Calculations on MgSnP₁₄ (space group Pnma) with r2SCAN yield a shear modulus μ of 15.2 GPa, an elastic modulus of 38.0 GPa, a Poisson coefficient of 0.25, a ρ_calc of 2.66 g/cm3, a bulk modulus under hydrostatic loading of 18.1 GPa and a universal anisotropic index of 5.5.